Computed values

monoclinic HfO<sub>2</sub>, pair made of a calcium atom occupying a hafnium lattice site and a sulfur atom occupying an oxygen lattice site, charge +4, at a 3-fold site of O, C1 symmetry, local vibrational mode: the highest of 3, mainly a stretch of O-S by r²SCAN (remark: the structure may be metastable in r2SCAN) => squared amplitude of the normalised mass-weighted eigenvector on one O atom at a distance of 1.55 Å from the defect S 0.53, fractional contribution of the defect's sulfur atom to the kinetic energy of the mode 0.34, proportion of the vibrational mode's kinetic energy carried by an O neighbour 1.57 Å away from the S of the defect (greater share of 2 such neighbours) 0.06, fractional contribution to the mode's kinetic energy from the smaller contributor of 2 oxygen atoms 1.57 Å from the defect's sulfur 0.02
GaN, pair made of a beryllium atom occupying a gallium lattice site and the fluorine interstitial, charge -1, Cs symmetry, local vibrational mode: the 5th highest of 7, in a phonon gap by r²SCAN => squared amplitude of the normalised mass-weighted eigenvector on one N atom at a distance of 1.81 Å from the defect Be 0.28, squared amplitude of the normalised mass-weighted eigenvector on one N atom at a distance of 2.07 Å from the defect F 0.26, fractional contribution of the defect's fluorine atom to the kinetic energy of the mode 0.16, fractional contribution of the defect's beryllium atom to the kinetic energy of the mode 0.06